First-principles data

hybrid DFT (HSE06) gives a Si-on-C antisite adjacent to a substitutional As impurity at the Si site in 4H-SiC in P63mc (most stable configuration of each charge state) (remark: not checked against measurements) a formation enthalpy change ΔHf of the defect (q = -1, EF = E_VBM) at -1.5% hydrostatic volumetric strain of 446 meV, a formation enthalpy change ΔHf of the defect (q = -1, EF = E_VBM) at +1.5% hydrostatic volumetric strain of -438 meV, a formation enthalpy change of the defect in charge state -1 with -2% equibiaxial strain in the (001) plane, Fermi energy at the valence-band edge of 810 meV, a formation enthalpy change of the defect in charge state -1 with +2% equibiaxial strain in the (001) plane, Fermi energy at the valence-band edge of -1032 meV, an E_form(ε = -1%) − E_form(ε = 0), uniaxial σ ∥ [100], q = -1, EF = EV, lowest-energy orientation of 68 meV and an E_form(ε = +1%) − E_form(ε = 0), uniaxial σ ∥ [100], q = -1, EF = EV, lowest-energy orientation of -307 meV.